Formula & System & Theory & Remark & Ga Bader charge (ground state) [e] & Atoms-in-molecules (AIM) charge on Ga with the core vacancy present and its charge counted [e] & Initial-state Ga 2p3/2 CLS range over like atoms (max − min) [eV] \\
\hline
GaN(0001), with three Cl for every four top Ga atoms & surface Ga atom (bonded to 3 N and Cl; 2.1 Å below the surface's top heavy atom; one of 12 alike) & r²SCAN on r²SCAN+rVV10 geometries & the slab has an unscreened polarization field & 1.63 & 1.92 & 0.59 \\